Computed values

According to GGA-PBEsol, the (11-20) surface of AgCrS2 (R3m) (film 3.5 angstroms in thickness) has a mean distance to the nearest neighbour of 2.297 Å, a distance between the film's outermost nuclei of 2.242 Å and a shortest distance between two atoms of 2.234 Å.
At the GGA-PBEsol level, the (0001) surface of Bi-I (film 7.8 angstroms in thickness) shows a mean distance to the nearest neighbour of 3.065 Å, a distance between the film's outermost nuclei of 5.561 Å and a shortest distance between two atoms of 3.065 Å.
According to GGA-PBEsol, the (110) surface of Au2BaMn (P4/mmm) (film 9.7 angstroms in thickness) has a mean distance to the nearest neighbour of 2.862 Å, a distance between the film's outermost nuclei of 8.415 Å and a shortest distance between two atoms of 2.642 Å.
At the GGA-PBEsol level, the (010) surface of Al2CNTi2 (Imm2) (film 6.2 angstroms in thickness) shows a mean distance to the nearest neighbour of 2.022 Å, a distance between the film's outermost nuclei of 4.397 Å and a shortest distance between two atoms of 1.988 Å.